Simulation summary

Nb migration in bulk fcc Ir was studied in RPBE (remark: the same calculation in r2SCAN missed its lab check), where its ΔE$_{sub}$ of Nb relative to the most stable Nb state there equals 0.00 eV and its energy of the Nb–vacancy pair on the Ir lattice sites above the Nb ground-state configuration there equals 1.47 eV.
Nb diffusion along the symmetrical [1$\bar{1}$0] tilt boundary (Σ = 3, (112) boundary plane) in body-centred cubic Mo was studied in r²SCAN (remark: this method missed its lab check), where its ΔE$_{sub}$ of Nb relative to the most stable Nb state there equals 0.00 eV and its energy of the Nb–vacancy pair on the Mo lattice sites above the Nb ground-state configuration there equals 2.57 eV.